crystal  symmetry  system  experiment  method  remark  result
InSbTe$_{3}$  R3m  -  -  r2SCAN+rVV10  -  density 5.81 g/cm³; energy above competing phases 42 meV/atom; cohesive energy 2.82 eV/atom
Os3IrSi4  R3  -  -  r²SCAN  -  density 13.37 g/cm³; energy above competing phases 97 meV/atom; cohesive energy 6.64 eV/atom; states at Fermi level 0.42 per eV per atom
LaBiO4  C2/c  -  -  r2SCAN+rVV10  -  net moment 0.00 μB per atom
LaPt  Cmcm  (010) surface  -  r²SCAN  -  surface energy 0.83 J/m²
chalcopyrite In$_{0.5}$Al$_{0.5}$As  I-42d  -  -  HSE  -  computed least direct gap 1.57 eV; density 4.76 g/cm³; energy above competing phases 3 meV/atom
Ti3C2Cl2  R-3m  -  -  r²SCAN  -  energy of formation -1.43 eV per atom
GaN  P4$_{2}$/mnm  -  -  r²SCAN  -  lattice thermal conductivity in its best direction at 300 K by the Boltzmann equation in r2SCAN 183.10 W/(m K)
TiNb$_{5}$  P-3m1  (10-13) surface  -  r2SCAN+rVV10  -  work function 4.31 eV
Cu$_{2}$NiV$_{2}$O$_{7}$  R-3c  temperature: 300  -  Boltzmann equation in PET-OMat, on a structure that the potential relaxed and DFT didn't  -  share of the lattice thermal conductivity that is tunnelling between modes at 300 K by the Boltzmann equation in a learned potential 14.03 %; share of the heat-carrying phonons' scattering that is by four-phonon collisions at 300 K by the Boltzmann equation in a learned potential 15.1 %; free path beyond which half of the heat is carried at 300 K by the Boltzmann equation in a learned potential 23.4 nm; lattice thermal conductivity along a at 300 K by the Boltzmann equation in a learned potential 2.35 W/(m K); lattice thermal conductivity along b at 300 K by the Boltzmann equation in a learned potential 2.35 W/(m K); lattice thermal conductivity along c at 300 K by the Boltzmann equation in a learned potential 2.35 W/(m K)
RbBaTiTaO$_{6}$  R3m  -  -  r²SCAN  -  static permittivity 44.0
Cd$_{3}$Te$_{2}$S  P3m1  (11-20) surface  -  r2SCAN+rVV10  -  surface energy 0.35 J/m²
CsHTe  I4/m  -  -  r2SCAN+rVV10  -  energy of formation -0.71 eV per atom
Ni3ZnN  Cmcm  -  -  r²SCAN  -  product of λ and the phonons' mean square energy in r2SCAN, with any correction for spin-orbit coupling 276 meV²; logarithmic mean energy of the phonons that couple in r2SCAN, with any correction for spin-orbit coupling 23.2 meV
NbV$_{3}$O$_{4}$(AsO$_{4}$)$_{4}$  P4  -  -  r2SCAN+rVV10  -  volume 11.6 Å³ per atom
K2GaAlSn4  P21  temperature: 900, bands: hse06, carriers: electrons, doping: 19  -  phonons at Γ and the response to a field (r2SCAN)  -  static permittivity, as AMSET was given it 20.6; polar phonon's effective energy 9 meV
LiPd$_{2}$Cu$_{2}$  I4/mmm  -  -  r²SCAN  -  phonon-limited resistivity at 300 K along the best direction in r2SCAN 3.15 μΩ cm; ratio of the highest to the lowest resistivity by direction in r2SCAN 1.17; phonon-limited resistivity at 77 K by Ziman's formula in r2SCAN 0.58 μΩ cm; rise of the phonon-limited resistivity with temperature at 300 K in r2SCAN 0.364 % per K; Drude lifetime of the electrons at 300 K in r2SCAN 38.0 fs; plasma energy in r2SCAN 6.24 eV
PbBrCl  Pnma  (100) surface  -  r²SCAN  -  surface energy 0.25 J/m²
Ca$_{2}$Al$_{3}$Zr$_{14}$N$_{19}$  R3m  -  -  r²SCAN  -  density 6.16 g/cm³; energy above competing phases 23 meV/atom; cohesive energy 6.73 eV/atom; states at Fermi level 0.11 per eV per atom
Na$_{4}$Cu$_{2}$TiGeO$_{8}$  P-1  -  -  r2SCAN+U  the magnetic order is undecided  net moment 0.12 μB per atom
Zr$_{2}$RuGe$_{2}$  C2/m  -  -  r²SCAN  -  shear modulus 80 GPa; Young's modulus 204 GPa
Li$_{2}$Si$_{2}$O$_{5}$  Ccc2  (010) surface  -  r²SCAN  -  ionization potential 6.61 eV
Ge$_{2}$N$_{2}$Te  Cmc2$_{1}$  -  -  r²SCAN  -  bulk modulus 70 GPa
CaSnO$_{3}$  Cmcm  temperature: 300  CaSnO3 (Pnma): thermal conductivity = 3.33 W/(m K) (338.6 K, specimen density 5.08 g/cm3, 0.57% water absorption), thermal conductivity = 0.0302 W/(cm K), or 3.02 W/(m K) (317.9 K, specimen density 5.08 g/cm3, 0.57% water absorption, second run)  Boltzmann equation in PET-MAD, on a structure that the potential relaxed and DFT didn't  -  share of the lattice thermal conductivity that is tunnelling between modes at 300 K by the Boltzmann equation in a learned potential 2.72 %; share of the heat-carrying phonons' scattering that is by four-phonon collisions at 300 K by the Boltzmann equation in a learned potential 5.5 %; free path beyond which half of the heat is carried at 300 K by the Boltzmann equation in a learned potential 26.0 nm; lattice thermal conductivity along a at 300 K by the Boltzmann equation in a learned potential 18.54 W/(m K); lattice thermal conductivity along b at 300 K by the Boltzmann equation in a learned potential 8.91 W/(m K); lattice thermal conductivity along c at 300 K by the Boltzmann equation in a learned potential 12.49 W/(m K)
HfSn$_{2}$S$_{4}$  Pbam  carriers: electrons  -  HSE  -  electron mass in HSE06, in the lightest direction 0.26 mₑ; electron mass in HSE06, in the heaviest direction 10.85 mₑ; assured density-of-states mass of the electrons in HSE06 2.12 mₑ; complexity factor of the electrons in HSE06 5.4; assured complexity factor of the electrons in HSE06 5.4; least vertical distance from the electrons' band to the next, near its edge, in HSE06 0.00 eV